Si–N bond cleavage in Si(NHSiH3)2(NH2)-NH2 (a silicon nitride cluster model) by OH⁻ with N(CH3)4⁺ in aqueous solution (3 further explicit waters, etchant at 1 mol/L, its parts already together, associative path) was studied in B3LYP-D4/C-PCM (remark: this method missed its lab check; ωB97M-V's Si-N barriers are far below those from measured etch rates), where its G(top) − G(bottom) at 25 °C for the two points that set the ωB97M-V barrier equals 62.5 kJ/mol. cleavage of the Si–O bond in Si(OSiH3)2(CH3)-OSiH3, a molecular model of low-k organosilicate glass, by aqueous HF + H3O⁺ (3 further explicit waters, etchant at 1 mol/L, its parts already together, associative path) was studied in B3LYP-D4/C-PCM (remark: this method missed its lab check), where its G(top) − G(bottom) at 25 °C for the two points that set the ωB97M-V barrier equals 93.0 kJ/mol.